{"compound": "the reaction Co(iPr-amd)2(g) + AlH3(N(CH3)3)(g) → CoAl(s) + 2 CH3CN(g) + 6 C2H4(g) + 3 HCN(g) + 13/2 H2(g)", "system": "iPr-amd: N,N'-diisopropylacetamidinate", "method": "rev-vdW-DF2", "remark": "this method missed its lab check, putting depositions too far uphill", "electronic reaction energy [eV]": 11.49, "reaction free energy with each gas at 1 bar (200 °C) [eV]": -1.55, "reaction free energy with each gas at 1 bar (300 °C) [eV]": -3.84, "reaction free energy with each gas at 1 bar (400 °C) [eV]": -6.14}
{"compound": "the gas-phase reaction GeF4(NH2Me) → GeF4 + MeNH2", "method": "a collision-limit estimate on ωB97M(2)//PBE0-D3(BJ)", "remark": "not checked against measurements", "log10 of an upper bound on the high-pressure rate constant in s⁻¹ (200 °C)": 8.4, "log10 of an upper bound on the high-pressure rate constant in s⁻¹ (300 °C)": 10.0, "log10 of an upper bound on the high-pressure rate constant in s⁻¹ (400 °C)": 11.1}
{"compound": "NH₂/NH-terminated β-Si₃N₄(0001) (6.0 NH₂ nm⁻², 6.0 NH nm⁻²)", "system": "band of the Si-N stretch of NH2 bonded to Si (mixed with the motion of the slab's own bonds; one mode per cell) at the reacting site before the step N-MoF5* + N2H4 → N-MoF4(NHNH2)* + HF (earlier: MoF6 binds at N-H and loses F as HF; one surface proton had also moved), 1.5 nm² cell", "method": "DFT-PBEsol", "remark": "not checked against measurements; less sure, as it couples to atoms that were held; rough, from few k-points", "infrared intensity (per cell, summed over both in-plane directions) [km/mol]": 18}
{"compound": "methylated amorphous SiO₂ with 2.8 Si-CH₃/nm² and 1.4 OH/nm² (model of SiOCH)", "system": "reaction C3H9Si* + H2 → C3H10Si + H* at a full inhibitor layer of (dimethylamino)trimethylsilane (bound by SiMe3(NMe2) + H* → SiC3H9* + C2H7N; 0.7 per nm²), 1.45 nm² cell", "method": "HSE06-D3(BJ)//r2SCAN+rVV10", "remark": "r2SCAN+rVV10 missed its lab check on layers' densities and losses; one patch of a glass that a learned potential made; the slab may have a lower form", "activation barrier (from the adsorbed state) [eV]": 2.62, "transition-state energy (relative to the separated reactants) [eV]": 2.57, "reaction energy (from the separated reactants to the adsorbed products) [eV]": 0.82, "reaction energy (from the separated reactants to the separated products) [eV]": 1.38, "desorption energy of the gaseous product [eV]": 0.56}
{"compound": "dissociative electron capture by gaseous InI₃ to give InI₂⁻ and atomic iodine", "method": "PBE0-D3(BJ)//ωB97X-D3(BJ)", "remark": "not checked against measurements", "thermochemical threshold energy at 0 K [eV]": -0.65}
{"compound": "gaseous BBr3(PMe3)", "method": "PBE0-D3(BJ)", "B-Br distance (centre to ligand) [Å]": 2.002, "B-P distance (centre to ligand) [Å]": 1.942, "intrinsic atomic orbital charge on the central B [e]": -0.26, "Bader charge on the central B [e]": 1.38}
{"compound": "InGaZnO₄ in the amorphous phase", "system": "O atom (bonded to 1 In, 2 Ga and 1 Zn; 2.95 Å from the defect) at interstitial H (charge +1; as a hydroxyl; nearest metals Ga at 2.4 Å, Zn at 2.4 Å, Zn at 2.5 Å, Zn at 2.8 Å and Ga at 2.9 Å)", "method": "DFT-r2SCAN", "remark": "not checked against measurements; a learned potential made the glass; without the cell's charged background, about 0.2 eV higher per unit of positive charge; with the core hole its sign may differ", "initial-state O 1s binding-energy shift (relative to its element's mean in the defect-free film) [eV]": 0.30, "initial-state O 1s binding-energy shift (relative to the same atom without the defect) [eV]": -0.18}
{"compound": "perovskite BaTiO3 with 1 Y for Ti and 1 Ta for Ti in 8 formula units", "system": "lowest arrangement found, stress-free, space group Cm, pseudocubic axes a ≤ b ≤ c", "method": "DFT (LDA)", "remark": "not checked against measurements; the cell is polar, so this may be a frozen ferroelectric's response; includes local shifts around the defects", "ionic polarization from formal charges [μC/cm²]": 22.5}
{"compound": "TiBr₄* + AlH₂* -> AlH₂Br* + TiBr₃* on γ-TiAl(110) with Al termination", "method": "RPBE//rev-vdW-DF2", "activation barrier from the separately adsorbed reactants [eV]": 0.31}
{"compound": "Ta2B", "space_group": "I4/mcm", "system": "r2SCAN structure", "method": "r2SCAN + SOC", "remark": "the lattice has imaginary phonons at 295 K in one or more functionals", "product ρλ of resistivity and mean free path (constant mean free path, along a) [×10⁻¹⁶ Ω m²]": 18.7, "product ρλ of resistivity and mean free path (constant mean free path, along c) [×10⁻¹⁶ Ω m²]": 7.95, "product ρλ of resistivity and mean free path (constant mean free path, from the conductivity's mean over directions) [×10⁻¹⁶ Ω m²]": 12.9}
{"compound": "adsorbed cyclo-BBB on the (0001) surface of ruthenium", "method": "r2SCAN+rVV10//rev-vdW-DF2", "remark": "the same calculation in rev-vdW-DF2 missed its lab check; some starts fell apart, so it may be short-lived", "formation energy (against BH3(g) and H2(g)) [eV]": -3.38}
{"compound": "dimerized Si₀.₅Ge₀.₅(100) with OH at the Si end and H at the Ge end of each dimer, on alternating sides of the row", "system": "etch step (*Ge)2(*GeH)Si(OH) + HCl(g) → (*Ge)2(*GeH)SiCl + H2O(g) (HCl replacing OH), at the Si that starts bonded to O at 1.66, Ge at 2.39, Ge at 2.39 and Ge at 2.46 Å, whose 1.66 Å bond breaks, 1.22 nm² cell", "method": "r2SCAN+rVV10", "remark": "one random arrangement of the alloy", "length of the new Si-Cl bond in the product [Å]": 2.08}
{"compound": "gaseous Nb(OiPr)5", "method": "PBE0-D3(BJ)", "dipole moment [D]": 0.69, "HOMO energy [eV]": -7.43, "calculated HOMO-LUMO gap [eV]": 6.61, "zero-point energy [kJ/mol]": 1289.0, "standard entropy at 298 K [J/(mol K)]": 805, "harmonic wavenumber of the strongest infrared band [cm-1]": 1023}
{"compound": "clean W(110) surface", "system": "C atom (in C5H16NSi2; bonded to 3 H and Si; one of 5 alike) of reacted SiMe3(NHSiMe3) (split into C5H16NSi2 (on W) and CH3 (on W)), coverage 0.88 per nm²", "method": "r2SCAN ΔSCF on r2SCAN+rVV10 geometries", "remark": "its lab check passed, but had no case like this; other products may be lower", "core-level C 1s binding energy (from the Fermi level, calibrated to one measured line) [eV]": 283.89}
{"compound": "clean (1̄11) face of HfO₂ in the monoclinic phase", "system": "F atom (bonded to C; one of 6 alike) of intact adsorbed octafluorocyclobutane, coverage 0.76 per nm²", "method": "PBEsol ΔSCF on r2SCAN+rVV10 geometries", "remark": "its lab check passed, but had no case like this", "core-level F 1s binding energy (from the vacuum level of the adsorbate-free surface, calibrated to one measured line) [eV]": 694.35}
{"compound": "atomic Cl adsorbed on diamond(100)-(2×1), with one H on each dimer atom", "system": "coverage 0.99 per nm²", "method": "r2SCAN+rVV10", "remark": "not checked against measurements; the gap nearly closes, so it's sensitive to the cell and method", "adsorption energy (negative if bound) [eV]": -0.94, "adsorption energy (against half a free Cl2 molecule) [eV]": 0.37}
{"compound": "Si₃₂P₄O₇₄ model of phosphosilicate glass with one phosphorus atom per eight silicon atoms", "system": "reaction Si-O + NH3 → Si-NH2 + H-O of one molecule with one Si-O bond, at one 1.62 Å bond picked as typical, with the attacked Si bonded to 4 O, and the leaving O to 2 Si at an angle of 131° to the bond, at the transition state", "method": "r2SCAN+rVV10", "remark": "the glass is a bond-switching model", "imaginary wavenumber with the rest of the glass held still [cm-1]": 166, "distance from the attacked Si to the leaving O [Å]": 2.66, "distance from the attacked Si to the molecule's N [Å]": 1.80, "distance from the molecule's N to the transferred H [Å]": 1.08, "distance from the leaving O to the transferred H [Å]": 1.55}
{"compound": "bare NiAl(110)", "system": "surface Ni atom (bonded to 6 Al and 4 Ni, and to S of the adsorbate; 0.1 Å above the adsorbate-free surface's top heavy atom) beside intact adsorbed H2S, coverage 1.08 per nm²", "method": "r2SCAN+rVV10", "shortest bond length Ni-Al [Å]": 2.51, "longest bond length Ni-Al [Å]": 2.54, "shortest bond length Ni-Ni [Å]": 2.90, "longest bond length Ni-Ni [Å]": 2.95, "bond length Ni-S (to the adsorbate) [Å]": 2.26}
{"compound": "intermetallic VRh", "space_group": "P4/mmm, No. 123", "system": "r2SCAN structure", "method": "r2SCAN + Boltzmann transport with a constant relaxation time", "remark": "this method missed its lab check on Hall coefficients for a constant mean free path; the lattice has imaginary phonons at 295 K in one or more functionals", "ordinary weak-field Hall coefficient at 295 K (negative if electron-like) (field along a) [×10⁻¹⁰ m³/C]": 1.47, "ordinary weak-field Hall coefficient at 295 K (negative if electron-like) (field along c) [×10⁻¹⁰ m³/C]": 1.23, "ordinary weak-field Hall coefficient at 295 K (negative if electron-like) (averaged over directions) [×10⁻¹⁰ m³/C]": 1.39}
{"compound": "rock-salt SnP", "space_group": "Fm-3m", "system": "r2SCAN structure", "method": "r2SCAN + SOC", "product ρλ of resistivity and mean free path (constant mean free path) [×10⁻¹⁶ Ω m²]": 9.18}
{"compound": "gas-phase dissociative electron attachment e⁻ + MoO2Cl2(NHMe2) → MoO2Cl(NHMe2)⁻ + Cl", "method": "PBE0-D3(BJ)//ωB97X-D3(BJ)", "remark": "not checked against measurements", "thermochemical threshold energy at 0 K [eV]": 2.23}
{"compound": "the aqueous reaction HF + Y(OH)2(OY(OH)2(H2O))(H2O) → YF(OH)2(H2O) + Y(OH)3(H2O)", "system": "undissociated molecules at 1 mol/L in pure water, no explicit solvent", "method": "DLPNO-CCSD(T)/CBS//B3LYP-D4 plus ωB97M-V/SMD solvation", "remark": "checked against only a few measurements; the continuum hydrates HF too weakly", "Gibbs energy of reaction at 25 °C [kJ/mol]": -27.9}
{"compound": "(CH₃)₃CN* adlayer on β-Mo₂N(001) (Mo/N termination)", "system": "1.08 nm² cell", "method": "rev-vdW-DF2", "work function (0.9 per nm²) [eV]": 3.69, "mean Bader charge per adsorbate (0.9 per nm²) [e]": -0.93, "work function (1.9 per nm²) [eV]": 3.45, "mean Bader charge per adsorbate (1.9 per nm²) [e]": -0.93, "work function (2.8 per nm²) [eV]": 3.23, "mean Bader charge per adsorbate (2.8 per nm²) [e]": -0.92}
{"compound": "gas-phase ion-pair formation e⁻ + In(allyl) → In⁺ + allyl⁻ + e⁻", "method": "ωB97M-V//ωB97X-D3(BJ)", "remark": "not checked against measurements; a structure keeps a stray imaginary mode", "thermochemical threshold energy at 0 K [eV]": 7.15}